DFT results

LaCuTeS (P21/c), S vacancy by r²SCAN with HSE06 band edges (remark: further charges may be stable) => no-phonon line energy for hole trapping by the defect in charge state +1 0.55 eV, relaxation energy for hole capture in charge state +1 0.28 eV, average phonon energy for hole capture in charge state +1 14 meV, Huang–Rhys factor S (lower bound, hole capture, q = +1) 20.9, classical hole capture barrier from the configuration coordinate diagram (initial charge +1) 0.06 eV
SrAg2SiS4 (I222), hydrogen interstitial by r²SCAN with HSE06 band edges => 0–0 transition energy for electron capture starting from charge state +1 1.09 eV, relaxation energy E_rel (electron capture, initial charge +1) 1.45 eV
BaSm2PtO5 (P4/mbm), platinum on the barium site by r²SCAN with HSE06 band edges => no-phonon line energy for hole trapping by the defect in charge state -2 2.14 eV, relaxation energy for hole capture in charge state -2 0.46 eV, average phonon energy for hole capture in charge state -2 42 meV, Huang–Rhys factor S (lower bound, hole capture, q = -2) 10.9, classical hole capture barrier from the configuration coordinate diagram (initial charge -2) 1.53 eV, peak emission energy Eem for hole capture at charge -2 (if radiative) 1.68 eV
BaZrO3 (R-3c), interstitial Zr by r²SCAN with HSE06 band edges => no-phonon line energy for hole trapping by the defect in charge state +3 3.57 eV, relaxation energy for hole capture in charge state +3 0.82 eV, average phonon energy for hole capture in charge state +3 50 meV, Huang–Rhys factor S (lower bound, hole capture, q = +3) 16.2, classical hole capture barrier from the configuration coordinate diagram (initial charge +3) 2.31 eV, peak emission energy Eem for hole capture at charge +3 (if radiative) 2.75 eV